Calculated properties

According to r²SCAN, LuFeBC in No. 6 has a D_calc of 8.62 g/cm3, a cohesive energy of the solid of 6.01 eV per atom and an electronic density of states at the Fermi level N(EF) of 0.138 per eV per atom.
At the r²SCAN+U+rVV10 level, scacchite (MnCl2) in R-3m shows a D_calc of 3.05 g/cm3 and an energy relative to the most stable decomposition products of -522 meV atom⁻¹. As measured, MnCl2 (R-3m) has a density of 2.98 g/cm³ (scacchite, specific gravity).
At the revTPSS level, LaIrAs (lanthanum iridium arsenide) in No. 109 shows a D_calc of 10.36 g/cm3 and an electronic density of states at the Fermi level N(EF) of 0.54 per eV per atom.
At the r²SCAN+U level, BiV2O5 (bismuth vanadium oxide) in No. 14 shows a D_calc of 6.71 g/cm3 and an energy relative to the most stable decomposition products of 2 meV atom⁻¹.
According to r²SCAN+rVV10, NbPTe3Se in No. 1 has a D_calc of 6.17 g/cm3, an energy relative to the most stable decomposition products of 62 meV atom⁻¹, a cohesive energy of the solid of 3.81 eV per atom and an electronic density of states at the Fermi level N(EF) of 0.26 per eV per atom.
According to r²SCAN, Ba3YN3 (barium yttrium nitride) in No. 12 has a D_calc of 5.49 g/cm3, an energy relative to the most stable decomposition products of 166 meV atom⁻¹ and a cohesive energy of the solid of 4.36 eV per atom.
At the r²SCAN level, Mn2C (manganese carbide) in No. 58 shows a D_calc of 6.39 g/cm3, an energy relative to the most stable decomposition products of -14 meV atom⁻¹, a cohesive energy of the solid of 4.77 eV per atom and an electronic density of states at the Fermi level N(EF) of 0.45 per eV per atom.
At the r²SCAN+rVV10 level, BiCrBPTe6 in No. 1 shows a D_calc of 6.08 g/cm3, an energy relative to the most stable decomposition products of 94 meV atom⁻¹ and a cohesive energy of the solid of 3.30 eV per atom.
At the r²SCAN level, In5Si2 (indium silicide) in No. 164 shows a D_calc of 5.72 g/cm3, a cohesive energy of the solid of 2.98 eV per atom and an electronic density of states at the Fermi level N(EF) of 0.25 per eV per atom.
According to r²SCAN, YSi5 (yttrium silicide) in No. 115 has a D_calc of 3.23 g/cm3, an energy relative to the most stable decomposition products of 228 meV atom⁻¹, a cohesive energy of the solid of 4.67 eV per atom and an electronic density of states at the Fermi level N(EF) of 0.45 per eV per atom.
At the r²SCAN level, Sr2LaSi in P21/c shows a D_calc of 3.51 g/cm3, an energy relative to the most stable decomposition products of 21 meV atom⁻¹, a cohesive energy of the solid of 3.45 eV per atom and an electronic density of states at the Fermi level N(EF) of 0.50 per eV per atom.
According to r²SCAN+U, CaCu3HfTc3O12 in No. 1 has a D_calc of 6.45 g/cm3 and an energy relative to the most stable decomposition products of 120 meV atom⁻¹.
According to r²SCAN+rVV10, ZnBe2Te3 (zinc beryllium telluride) in No. 5 has a D_calc of 5.34 g/cm3, an energy relative to the most stable decomposition products of 8 meV atom⁻¹ and a cohesive energy of the solid of 3.31 eV per atom.
At the r²SCAN level, Y2TiN2 (yttrium titanium nitride) in No. 1 shows a D_calc of 5.41 g/cm3, an energy relative to the most stable decomposition products of 66 meV atom⁻¹, a cohesive energy of the solid of 6.05 eV per atom and an electronic density of states at the Fermi level N(EF) of 0.30 per eV per atom.
At the r²SCAN+U level, CuFeRu2O6 (copper iron ruthenium oxide) in No. 12 shows a D_calc of 6.21 g/cm3, an energy relative to the most stable decomposition products of 100 meV atom⁻¹ and an electronic density of states at the Fermi level N(EF) of 0.27 per eV per atom.
According to r²SCAN, ScSbO4 in I41md has a D_calc of 5.39 g/cm3 and a cohesive energy of the solid of 5.52 eV per atom.